{"formula": "GeSiN2O", "sg": "P2_1", "xc": "DFT (PBEsol)", "electron effective mass m* [m₀]": 0.42}
{"formula": "CdZnAl4O8", "sg": "F-43m", "xc": "DFT (PBEsol)", "electron effective mass m* [m₀]": 0.32}
{"formula": "CaAl2HfO6", "sg": "Imm2", "case": "+2.4% uniaxial strain along [100]", "xc": "GLLB-SC", "electron effective mass m* [m₀]": 1.23}
{"formula": "Al5InGa2Sb2As6", "sg": "Pm", "case": "+2% uniaxial strain along [010]", "xc": "PBE+rVV10L", "electron effective mass m* [m₀]": 0.06}
{"formula": "alpha-Sr3P2O8", "xc": "DFT (PBE)", "electron effective mass m* [m₀]": 0.46}
{"formula": "Mg2HgZn3Te6", "sg": "P3m1", "xc": "DFT-LDA", "electron effective mass m* [m₀]": 0.07}
{"formula": "InGaAl2P4", "sg": "Pm", "xc": "optB88-vdW", "electron effective mass m* [m₀]": 0.24}
{"formula": "NaH2As3O9", "sg": "P-1", "case": "+0.5% biaxial strain in the (001) plane", "xc": "r²SCAN+rVV10", "electron effective mass m* [m₀]": 0.51}
{"formula": "LaBiGa2O6", "sg": "R32", "xc": "RPBE", "electron effective mass m* [m₀]": 0.42}
{"formula": "Sc3GaAl2N6", "sg": "Cm", "case": "on the lattice of Sc3InAl2N6", "xc": "DFT (PBEsol)", "electron effective mass m* [m₀]": 0.26}
{"formula": "cubic perovskite calcium hafnium oxide", "sg": "Pm-3m", "case": "at 1.5 GPa", "xc": "DFT (PBE)", "electron effective mass m* [m₀]": 0.50}
{"formula": "GeSi2N4", "sg": "Pm", "case": "at 10 GPa", "xc": "DFT (PBEsol)", "electron effective mass m* [m₀]": 0.46}
{"formula": "InGa5N6", "sg": "R3", "case": "-0.8% biaxial strain in the (11-20) plane", "xc": "GLLB-SC", "electron effective mass m* [m₀]": 0.16}
{"formula": "Ga4NP3", "sg": "P-4m2", "case": "+2.25% shear strain between [100] and [001]", "xc": "rev-vdW-DF2", "electron effective mass m* [m₀]": 0.07}
{"formula": "GaScN2", "sg": "Cm", "case": "on the lattice of GaAlN2", "xc": "DFT (PBEsol)", "electron effective mass m* [m₀]": 0.77}
{"formula": "InBGaAl2N5", "sg": "R3m", "xc": "optB88-vdW", "electron effective mass m* [m₀]": 0.29}
{"formula": "CdHgSTe", "sg": "P2", "xc": "DFT (PBE)", "electron effective mass m* [m₀]": 0.18}
{"formula": "ScAl3N4", "sg": "Cm", "xc": "r2SCAN meta-GGA", "remark": "doubtful", "electron effective mass m* [m₀]": 0.33}
{"formula": "α-GaPO4", "sg": "P3121", "xc": "DFT (PBEsol)", "remark": "doubtful: the differences between the cells may be largely numerical noise or rounding", "electron effective mass m* [m₀]": 0.54}
{"formula": "HfGeTa2O8", "sg": "Pmm2", "xc": "r²SCAN+rVV10", "electron effective mass m* [m₀]": 0.83}
{"formula": "InGa5P3As3", "sg": "Cm", "xc": "PBEsol+D3(BJ)", "electron effective mass m* [m₀]": 0.08}
{"formula": "Cs2SnPbCl6", "sg": "P4/mmm", "case": "-1% biaxial strain in the (001) plane", "xc": "DFT (PBE)", "electron effective mass m* [m₀]": 0.22}
{"formula": "Al3PAs2", "sg": "P3m1", "xc": "DFT (PBE)", "electron effective mass m* [m₀]": 0.33}
{"formula": "Ge3Si3N8", "sg": "C2", "case": "+1.5% shear strain between [010] and [001]", "xc": "DFT-LDA", "electron effective mass m* [m₀]": 0.44}